Simulation summary

CuGaF2Cl2 (P4mm), on the lattice of CuInF2Cl2 | RPBE | density of states N(E) averaged over approximately E_F ± 0.2 eV 0.312 states/eV per atom
CuGaO2 (Cmc21, No. 36) | r2SCAN+rVV10 | density of states N(E) averaged over approximately E_F ± 0.2 eV 0.357 states/eV per atom
TiWCo4 (F-43m, No. 216) | PBE | density of states N(E) averaged over approximately E_F ± 0.2 eV 1.595 states/eV per atom | spin polarization P close to the Fermi level -16.21 % | largest on-site spin moment 0.410 μ_B
MnCoNi6 (Pmm2) | PBEsol | density of states N(E) averaged over approximately E_F ± 0.2 eV 1.191 states/eV per atom | spin polarization P close to the Fermi level -55.44 % | largest on-site spin moment 3.028 μ_B
TiTaVSi6 (P2, No. 3), (001) plane strained biaxially by -3% | PBEsol | density of states N(E) averaged over approximately E_F ± 0.2 eV 0.266 states/eV per atom | E_strain 37.77 meV atom⁻¹ | mean in-plane normal stress in the tension-positive convention -15.53 GPa
CeZrNi4 (F-43m), -3% biaxial strain in the (001) plane | PBE | density of states N(E) averaged over approximately E_F ± 0.2 eV 1.437 states/eV per atom
ordered Ta0.5Nb1.5CN (Pm, No. 6) | LAK | density of states N(E) averaged over approximately E_F ± 0.2 eV 0.514 states/eV per atom
ordered InP0.5Sb0.5 (R3m, No. 160), at a pressure of 8 GPa | rSCAN (remark: doubtful) | density of states N(E) averaged over approximately E_F ± 0.2 eV 0.017 states/eV per atom
Fe6Ga2C (P4/mmm, No. 123), (100) plane strained biaxially by -3.6% | LDA (VWN) | density of states N(E) averaged over approximately E_F ± 0.2 eV 1.004 states/eV per atom | spin polarization P close to the Fermi level -33.18 % | largest on-site spin moment 1.998 μ_B
GeSe2 (P-3m1) | vdW-DF-C09 | density of states N(E) averaged over approximately E_F ± 0.2 eV 0.305 states/eV per atom | Fermi-surface average of v_F 4.209 10⁵ m/s
BiTe (Fm-3m, No. 225) | LAK | density of states N(E) averaged over approximately E_F ± 0.2 eV 0.830 states/eV per atom | Fermi-surface average of v_F 11.75 10⁵ m/s
ordered Co2Hf0.5Zr0.5Si2 (C2/m, No. 12), (100) plane strained biaxially by +2%, remaining dimensions unchanged | PBE | density of states N(E) averaged over approximately E_F ± 0.2 eV 0.626 states/eV per atom | E_strain 13.59 meV atom⁻¹ | mean in-plane normal stress in the tension-positive convention 7.660 GPa